## CuBSSe (I212121)
DFT-r2SCAN results
remark: doubtful: two programs disagree under PBEsol
CBM effective mass: 0.42 m₀

## Nb4MoCN4 (P3m1), point defect Va_C⁰, 40-atom cell, from the pure elements
DFT-PBEsol results
formation enthalpy: 2.89 eV

## BaZnTiSe4 (P4/nbm)
HSEsol+SOC results
theoretical direct band gap: 2.925 eV

## PdTl2 (I4/mcm), (101) face, 6.5 Å film
HSEsol+SOC results
DOS within ~0.2 eV of EF: 0.390 states/eV per atom

## MgZn2O3 (Amm2), neutral Mg vacancy (site 2 of 2), 24-atom cell
r2SCAN+rVV10 results
net spin magnetization integrated over the cell: 2 μB
highest spin moment of any atom: 0.405 μB

## Fe5Co6Si (Immm), (001) surface, 5.9 Å film
HSE12s results
net magnetization: 2.18 μ_B/atom

## MoNbAs3 (C2/m), point defect Va_As⁰ (next to 3 Mo and 1 Nb), 30-atom cell
HISS results
DOS within ~0.4 eV of EF: 0.344 states/eV per atom

## Cd5STe4 (Imm2), (100) surface, 6.7 Å film
DFT-HSE06 results
theoretical band gap: 2.31 eV